Simulation summary

Q: What does ωB97X-D3(BJ) give for the gas-phase insertion Ru(CH3)Cp(CO)2 + SiCl2 → Ru(SiCl2CH3)Cp(CO)2?
A: The Ru-C distance (reacting bond in the first reactant) is 2.12 Å, the Ru-C Mayer bond order (reacting bond in the first reactant) is 0.94 and the Hirshfeld charge on the Ru in the first reactant is 0.33 e.